Computed values

the gas-phase insertion IrCl3 + SiF2 → Ir(SiClF2)Cl2 / ωB97X-D3(BJ) / distance in the product between the formerly bonded Ir and Cl atoms 3.55 Å / residual Ir···Cl Mayer bond order in the product after cleavage of that bond 0.04 / new Ir–Si bond length in the product 2.30 Å / MBO(Ir–Si) for the new bond in the product 1.05 / new Si–Cl bond length in the product 2.02 Å / MBO(Si–Cl) for the new bond in the product 1.23
Ir(CO)3 + SiCl4 abstraction channel of the gas-phase IrCl(CO)3 + SiCl3 reaction / ωB97X-D3(BJ) / distance between the Ir and Cl atoms of the reacting bond in the first reactant 2.33 Å / Mayer bond order of the reacting Ir-Cl bond in the first reactant 0.75 / first reactant's Hirshfeld charge on iridium 0.00 e